1. m-ZrO₂, Ge–Sc complex (Ge(Zr)–Sc(Zr)), charge 0, spin 1/2, about C1 symmetry, nucleus: Zr with 7 O at 2.04 to 2.32 Å, 3.68 Å from the atom with the most spin: HSE06 (remark: a lower, rearranged state exists) ⁹¹Zr quadrupole coupling constant CQ -30.1 MHz, asymmetry parameter η 0.31, net spin within the atom's Voronoi cell -0.001 electrons, Ns↑ − Ns↓ in the atom's PAW sphere -0.001 electrons, d-orbital spin population in the atom's PAW sphere -0.001 electrons